Formula, Symmetry, Theory, Energy of mixing from Ta3B4 and Nb3B4 in the Immm structure [meV/atom]
ordered Ta1.5Nb1.5B4, "P-1, triclinic", RPA@r²SCAN, 3.710